Within HSE06, SnPtS3Te (P3m1) (+1.6% uniaxial strain along [11-20], other dimensions held) is found to have a mean density of states in a window of roughly ±0.2 eV centred on E$_F$ of 0.146 states/eV per atom.

Within HSE06, ScAg5As (P4/mmm) (+1% biaxial strain in the (001) plane) is found to have a mean density of states in a window of roughly ±0.2 eV centred on E$_F$ of 0.354 states/eV per atom, a strain energy per atom of 0.994 meV/atom and an avg. in-plane stress (+ = tension) of 0.807 GPa.

Al$_4$NiPtRu$_2$ (P4mm, #99) was studied in HSE06, where its mean density of states in a window of roughly ±0.2 eV centred on E$_F$ equals 0.237 states/eV per atom, its arithmetic mean of the Voigt and Reuss shear moduli equals 103.7 GPa, its Young's modulus (Voigt–Reuss–Hill average) equals 265.7 GPa, its elastic modulus C$_{11}$ equals 307.3 GPa, its elastic modulus C$_{12}$ equals 173.4 GPa and its elastic modulus C$_{13}$ equals 118.4 GPa.

Mg2HfBiO6 (R3) (+2.4% biaxial strain in the (0001) plane) was studied in PBEsol, where its mean density of states in a window of roughly ±0.2 eV centred on E$_F$ equals 0.485 states/eV per atom, its strain energy per atom equals 11.70 meV/atom and its avg. in-plane stress (+ = tension) equals 6.627 GPa.